{"formula": "ordered Mo₀.₂₅W₀.₇₅S₂", "case": "atomically thin sheet", "xc": "DFT-HSE06", "remark": "doubtful: it includes the strain energy of another functional's geometry", "alloy formation energy referenced to the corresponding MoS₂ and WS₂ sheets [meV/atom]": -1.664}